First-principles data

r²SCAN run on BiMg3 (space group #221) finished: plasma frequency = 7.10 eV, Fermi velocity v_F (rms) = 11.4 ×10⁵ m/s, ρ·λ = 11.3 ×10⁻¹⁶ Ω m²
r²SCAN run on Al2AgSc (space group #62) finished: plasma frequency = 1.32 eV, Fermi velocity v_F (rms) = 3.26 ×10⁵ m/s, ρ·λ = 99.6 ×10⁻¹⁶ Ω m², ħω_p,min = 1.13 eV, ω_p,max = 1.56 eV, figure of merit ρλ along the optimal transport axis = 73.6 ×10⁻¹⁶ Ω m²